First-principles data

molybdenum mononitride (MoN) (Pnma), Cl_i center, alternative low-energy site, Cl kicks out a host N atom and occupies its site, coordinated by 6 Mo and 8 N, 0.10 Å from the nearest ideal N position, with host N displaced off-lattice; PBEsol on rescaled r²SCAN geometries (remark: not checked against measurements; the small cell strains the interstitial, raising its energy); relative energy (above r2SCAN's most stable site, which has Cl next to 6 Mo and 7 N, host N displaced off the lattice sites; without zero-point energy): 0.49 eV
TiC (Fm-3m), interstitial S, another low site, S takes a site of C and pushes that atom out, S next to 6 Ti and 3 C, host C displaced off the lattice sites, 0.03 Å from the nearest ideal C site; RPBE on rescaled r²SCAN geometries (remark: not checked against measurements; the lowest interstitial has a host atom off its site, which may take a high barrier to reach); relative energy (above r2SCAN's most stable site, which has S next to 6 Ti, host C displaced off the lattice sites; without zero-point energy): 0.11 eV
Ta2N (P-31m), interstitial C, another low site, C next to 6 Ta, host N displaced off the lattice sites, 2.14 Å from the nearest ideal Ta site; PBEsol on rescaled r²SCAN geometries (remark: not checked against measurements; the lowest interstitial has a host atom off its site, which may take a high barrier to reach); relative energy (above r2SCAN's most stable site, which has C next to 6 Ta, host N displaced off the lattice sites; without zero-point energy): 0.06 eV
IrAl (Pm-3m), Br_i center, a further low-energy site, Br surrounded by 2 Al and 4 Ir, offset 1.57 Å from the closest undisplaced Al position; RPBE on rescaled r²SCAN geometries (remark: not checked against measurements; the real crystal is probably full of vacancies, unlike this ideal one; the small cell strains the interstitial, raising its energy); relative energy (above r2SCAN's most stable site, which has Br next to 2 Al and 4 Ir; without zero-point energy): -0.03 eV
titanium monosilicide (TiSi) (Pnma), P_i center, a further low-energy site, P surrounded by 4 Ti and 2 Si, offset 1.85 Å from the closest undisplaced Ti position; RPBE on rescaled r²SCAN geometries (remark: not checked against measurements); relative energy (above r2SCAN's most stable site, which has P next to 4 Ti and 4 Si; without zero-point energy): 0.17 eV
dimolybdenum carbide (Mo2C) (Pbcn), S_i center, another low-energy site, S takes the site of one C and kicks it out, S with 6 Mo neighbors and 0.06 Å from the nearest ideal C site, host C off-lattice; r²SCAN (remark: not checked against measurements; the lowest interstitial has a host atom off its site, which may take a high barrier to reach); relative energy (above r2SCAN's most stable site, which has S next to 6 Mo, host C displaced off the lattice sites; without zero-point energy): 0.07 eV
cobalt monosilicide (CoSi) (P2_13), He_i center, a further low-energy site, He surrounded by 3 Si and 4 Co, offset 1.66 Å from the closest undisplaced Si position; r²SCAN (remark: not checked against measurements); relative energy (above r2SCAN's most stable site, which has He next to 2 Co and 1 Si; without zero-point energy): 0.02 eV
tungsten (W) (Pm-3n), He_i center, alternative low-energy site, He coordinated by 4 W, 1.79 Å from the nearest ideal W position; RPBE on rescaled r²SCAN geometries (remark: not checked against measurements); relative energy (above r2SCAN's most stable site, which has He next to 4 W; without zero-point energy): 0.09 eV